Cs$_{2}$SnO$_{3}$ [Cmcm] (start: r²SCAN) was studied in G0W0 from r²SCAN, where its minimum direct G0W0 band gap (r2SCAN starting point) equals 4.91 eV and its energy difference between the lowest direct and fundamental quasiparticle gaps (G₀W₀, r²SCAN starting point) equals 0.00 eV.
Within G0W0 from r²SCAN, CsLiPtSe$_{3}$ [P2$_{1}$/m] (start: r²SCAN) is found to have a minimum direct G0W0 band gap (r2SCAN starting point) of 1.84 eV and an energy difference between the lowest direct and fundamental quasiparticle gaps (G₀W₀, r²SCAN starting point) of 0.33 eV.
KLa(O$_{2}$)$_{2}$ [I-42d] (start: r²SCAN) was studied in G0W0 from r²SCAN, where its minimum direct G0W0 band gap (r2SCAN starting point) equals 6.50 eV and its energy difference between the lowest direct and fundamental quasiparticle gaps (G₀W₀, r²SCAN starting point) equals 0.00 eV.
BaSrInTaO6 [I-4] (start: r²SCAN) was studied in G0W0 from r²SCAN, where its minimum direct G0W0 band gap (r2SCAN starting point) equals 6.45 eV and its energy difference between the lowest direct and fundamental quasiparticle gaps (G₀W₀, r²SCAN starting point) equals 0.08 eV.
Pt$_{2}$TeCl$_{4}$ [Pm] (start: r²SCAN) was studied in G0W0 from r²SCAN, where its minimum direct G0W0 band gap (r2SCAN starting point) equals 3.30 eV and its energy difference between the lowest direct and fundamental quasiparticle gaps (G₀W₀, r²SCAN starting point) equals 0.50 eV.
Within G0W0 from r²SCAN, Lu4O5S [C2/c] is found to have a minimum direct G0W0 band gap (r2SCAN starting point) of 5.70 eV and an energy difference between the lowest direct and fundamental quasiparticle gaps (G₀W₀, r²SCAN starting point) of 0.00 eV.
YAgO$_{2}$ [R-3m] was studied in G0W0 from r²SCAN, where its minimum direct G0W0 band gap (r2SCAN starting point) equals 4.64 eV and its energy difference between the lowest direct and fundamental quasiparticle gaps (G₀W₀, r²SCAN starting point) equals 0.35 eV.
Within G0W0 from r²SCAN, LiB$_{3}$O$_{5}$ [P1] (start: r²SCAN) is found to have a minimum direct G0W0 band gap (r2SCAN starting point) of 10.37 eV and an energy difference between the lowest direct and fundamental quasiparticle gaps (G₀W₀, r²SCAN starting point) of 0.16 eV. Measurements on LiB3O5 (Pna21) find a band gap of 7.75 eV (298 K, direct).
Tl3TaTe4 [I-43m] (start: r²SCAN) was studied in G0W0 from r²SCAN, where its minimum direct G0W0 band gap (r2SCAN starting point) equals 2.24 eV and its energy difference between the lowest direct and fundamental quasiparticle gaps (G₀W₀, r²SCAN starting point) equals 0.08 eV.
Na$_{2}$LiAlF$_{6}$ [Fm-3m] was studied in G0W0 from r²SCAN, where its minimum direct G0W0 band gap (r2SCAN starting point) equals 12.24 eV and its energy difference between the lowest direct and fundamental quasiparticle gaps (G₀W₀, r²SCAN starting point) equals 0.00 eV.
KHSO4 [P21] (start: r²SCAN) was studied in G0W0 from r²SCAN, where its minimum direct G0W0 band gap (r2SCAN starting point) equals 9.62 eV and its energy difference between the lowest direct and fundamental quasiparticle gaps (G₀W₀, r²SCAN starting point) equals 0.00 eV.
NaLiSiF$_{6}$ [P321] was studied in G0W0 from r²SCAN, where its minimum direct G0W0 band gap (r2SCAN starting point) equals 13.66 eV and its energy difference between the lowest direct and fundamental quasiparticle gaps (G₀W₀, r²SCAN starting point) equals 0.00 eV.